First-principles data

1. electron-induced heterolysis WCl2(OH) → WCl2⁺ + OH⁻ in the gas phase: PBE0-D3(BJ)//ωB97X-D3(BJ) (remark: not checked against measurements) E_th (thermochemical, 0 K) 11.20 eV